Task: estimate the r2SCAN+rVV10 result for silver selenide (Ag2Se3) (Fdd2).
Answer: enthalpy of formation 0.00 eV/atom

Task: estimate the r2SCAN+U result for Li4Mn3Fe(BO3)4 (P1).
Answer: enthalpy of formation -2.39 eV/atom

Q: What does DFT-r2SCAN give for ScHf2N2 (Immm)?
A: The enthalpy of formation is -1.61 eV/atom.

Task: estimate the r2SCAN+rVV10 result for AlTe (P63/mmc).
Answer: enthalpy of formation -0.44 eV/atom

Q: What does r2SCAN+U give for Sr6MnSc(BO3)6 (P-1)?
A: The enthalpy of formation is -3.11 eV/atom.

Q: What does DFT-r2SCAN give for Gd6C3Cl5 (C2/m)?
A: The enthalpy of formation is -1.61 eV/atom.

Q: What does DFT-r2SCAN give for strontium cerium silicide (SrCeSi4) (I-4m2)?
A: The enthalpy of formation is -0.54 eV/atom.

Q: What does DFT-r2SCAN give for SrGaO(BO3) (Ccc2)?
A: The enthalpy of formation is -2.69 eV/atom.

Task: estimate the DFT-r2SCAN result for Hf5Sb3N (P63/mcm).
Answer: enthalpy of formation -0.80 eV/atom

Q: What does r2SCAN+U give for iron oxide (Fe23O25) (P-1)?
A: The enthalpy of formation is -1.46 eV/atom.

Task: estimate the DFT-r2SCAN result for Y2ON (R-3m).
Answer: enthalpy of formation -2.59 eV/atom

Task: estimate the DFT-r2SCAN result for lanthanum molybdenum nitride (La3Mo2N6) (I4/mmm).
Answer: enthalpy of formation -1.25 eV/atom

Task: estimate the DFT-r2SCAN result for LiCrGeO4 (P4122).
Answer: enthalpy of formation -2.21 eV/atom

Task: estimate the DFT-r2SCAN result for magnesium beryllium arsenide (MgBe2As2) (P-3m1).
Answer: enthalpy of formation -0.44 eV/atom

Task: estimate the r2SCANh result for argyrodite Cu8SiS6.
Answer: enthalpy of formation -0.39 eV/atom

Task: estimate the DFT-r2SCAN result for intermetallic CeCoZn2 (Cmcm).
Answer: enthalpy of formation -0.15 eV/atom